Calculated properties

Task: estimate the LAK on r²SCAN geometries result for an In atom (bonded to 6 O; 3.73 Å from the defect) at interstitial H (charge -1; as H on metal; nearest metals In at 1.8 Å, In at 2.0 Å, In at 2.5 Å, In at 3.3 Å and In at 3.7 Å) in am-In2O3 (remark: such values missed their lab check, which had only other elements; a learned potential made the glass; usually not the lowest form at this charge).
Answer: ¹¹⁵In nuclear quadrupole coupling constant (C_Q) 286 MHz

Task: estimate the rev-vdW-DF2 result for atomic F adsorbed on bare WC(0001), ending in W (adsorbate loading of 1.14 per nm²).
Answer: shortest adsorbate–surface F–W distance 2.22 Å

Q: What does detailed balance with unit sticking on r²SCAN+rVV10//rev-vdW-DF2 give for adsorbed CH3NH2 on Sc–Si-terminated ScSi(010) (lattice constants ordered c < a < b) (remark: the same calculation in rev-vdW-DF2 missed its lab check on binding energies; the program warned about an electronic state)?
A: The common logarithm of the desorption rate coefficient k_des in s⁻¹ at 200 °C is 3.8, the common logarithm of the desorption rate coefficient k_des in s⁻¹ at 300 °C is 5.8 and the common logarithm of the desorption rate coefficient k_des in s⁻¹ at 400 °C is 7.3.

Task: estimate the transition-state theory on r²SCAN+rVV10 result for a single ruthenium adatom on the (111) surface of copper with quarter-monolayer iodine coverage (remark: not checked against measurements; the adatom is metastable, as it's lower once it enters or rearranges the surface; functionals disagree on its spin; the added element's arrangement is assumed).
Answer: Γ_hop per path in the easiest direction at 25 °C 7.1e+09 s⁻¹, Γ_hop per path in the easiest direction at 100 °C 2.5e+10 s⁻¹ and Γ_hop per path in the easiest direction at 250 °C 1e+11 s⁻¹